Calculated properties

bare Cu(100), ordered monolayer of the carboxylic acid C13H26O2 (R-COOH → RCOO* + ½ H2, R = dodecyl), 4.51 molecules per nm², 2 per cell by optB88-vdW on rev-vdW-DF2 geometries (remark: not checked against measurements) → monolayer formation energy per molecule from the uncoated substrate and the vapor (negative values favorable) -2.38 eV